Calculations on the etch step (*N)SiF3 + H2O(g) → *NH + SiF3(OH)(g) (H2O breaking the last Si-N back bond; once the site has reacted with 2 HF) on F/NH-terminated β-Si3N4(0001) (6.0 F/nm², 6.0 NH/nm²) (1.50 nm² supercell) with HSE06-D3(BJ)//r²SCAN+rVV10 (remark: not checked against measurements) yield a binding energy of the reactant to the surface (negative if bound) of -0.44 eV, an energy of the separated products relative to the separated reactants of -0.41 eV, an adsorbed product complex energy with respect to the isolated reactants of -0.71 eV and an energy required to desorb the volatile reaction product of 0.30 eV.

Calculations on the ligand transfer F* + BF2Cl → Cl* + BF3, which hands Cl to a top Si atom (originally bonded to 3 O and 1 F) on α-cristobalite SiO2(101) with 4.9 F atoms per nm² (surface unit cell of 1.63 nm²) with RPBE//r²SCAN+rVV10 (remark: not checked against measurements) yield an initial-state adsorption energy E_ads (negative values indicate binding) of 0.16 eV, a net reaction energy including product desorption, relative to the separated reactants of -0.03 eV, a final-state energy before desorption, relative to the separated reactants of 0.11 eV and a desorption energy of the gaseous reaction product of -0.15 eV.

Calculations on the etch step (*Ge)(*Si)(*SiF)GeF + HF(g) → (*Ge)(*SiF)GeF2 + *SiH (HF breaking the Ge-Si back bond) on fluorine-passivated Si0.5Ge0.5(100)-2×1 surface with a single F bonded to every dimer atom (at the Ge initially bonded to F (1.75 Å), Si (2.40 Å), Si (2.47 Å) and Ge (2.44 Å), breaking its 2.40 Å bond, 1.22 nm² cell) with r²SCAN+rVV10 (remark: not checked against measurements; one random arrangement of the alloy) yield a binding energy of the reactant to the surface (negative if bound) of -0.60 eV and an E_rxn (product minus isolated reactants) of -0.05 eV.

Calculations on the reaction Si2H6(g) + H* → Si2H5* + H2(g) (exchange with a surface group; the molecule's Si atom gives one of its own H atoms to the leaving group, and takes the surface's) at a surface Ge atom on hydrogen-terminated Ge(001)-2×1 surface (surface cell area 2.56 nm²) with HSE06-D3(BJ)//r²SCAN+rVV10 (remark: not checked against measurements) yield a binding energy before reaction (negative if bound) of -0.56 eV, an overall reaction energy, from separated reactants to separated products of -0.63 eV, a product-complex energy relative to the separated reactants (products adsorbed, not yet desorbed) of -0.71 eV and an energy cost of desorbing the gaseous product from the surface of 0.08 eV.

Calculations on the etch step (*Si)3SiBr + HCl(g) → (*Si)2SiBrCl + *SiH (HCl breaking the Si-Si back bond) on Si(111), with one Br on each top Si atom (1.15 nm² cell) with r²SCAN+rVV10 (remark: not checked against measurements) yield a binding energy of the reactant to the surface (negative if bound) of -0.19 eV and an E_rxn (product minus isolated reactants) of 2.01 eV.